[r2SCAN meta-GGA] In2O3 (Ia-3) with F on 2.08% of the O sites (9.5×10²⁰ cm⁻³), periodic array of neutral dopants, at the undoped r2SCAN lattice, no spin-orbit coupling (remark: not checked against measurements): Fermi level above the conduction band edge (undoped host with as many electrons in jellium) = 1.212 eV